Computed values

- Cd₂IP (P3m1), uniaxial strain ∥ [112̄0]: +3%: DFT (LDA) elastic strain energy 3.799 meV/atom, uniaxial normal stress (compression negative) 1.466 GPa
- CrMnB8 (C2/m), -1.2% uniaxial strain along [100]: MACE-MPA-0 (machine-learned potential) elastic strain energy 1.713 meV/atom, uniaxial normal stress (compression negative) -6.093 GPa
- Fe₂Ni₅ (C2/m), +4.5% biaxial strain parallel to (001): SevenNet-l3i5 (machine-learned potential) elastic strain energy 19.64 meV/atom, average of the two in-plane principal stresses (tension taken as positive) 5.590 GPa
- rocksalt FK, uniaxial strain ∥ [001]: +2%: revPBE+D3(BJ) elastic strain energy 1.458 meV/atom, uniaxial normal stress (compression negative) 1.191 GPa
- orthorhombic N₂SiZn (Pna2₁), -0.5% biaxial strain parallel to (001): SevenNet-l3i5 (machine-learned potential) elastic strain energy 0.744 meV/atom, average of the two in-plane principal stresses (tension taken as positive) -2.271 GPa
- S₄SnTi (Imma), uniaxial strain ∥ [100]: +1%: DFT-PBE elastic strain energy 0.506 meV/atom, uniaxial normal stress (compression negative) 0.799 GPa
- AlCo₆Mo (P6̄m2), +1.6% biaxial strain parallel to (112̄0): SevenNet-l3i5 (machine-learned potential) elastic strain energy 5.071 meV/atom, average of the two in-plane principal stresses (tension taken as positive) 4.504 GPa
- cubic CdTe, -0.75% biaxial strain parallel to (001): DFT (r2SCAN) elastic strain energy 0.620 meV/atom, average of the two in-plane principal stresses (tension taken as positive) -0.303 GPa